Computed values

Formula  Space group  System  Theory  Remark  Theoretical isotropic tensile strength σ<sub>th</sub> (first peak in true stress) [GPa]  Mean linear engineering strain at peak stress [%]
lithium tantalate  No. 161  LiNbO3-type structure, in hydrostatic tension  RPBE  not checked against measurements  6.63  5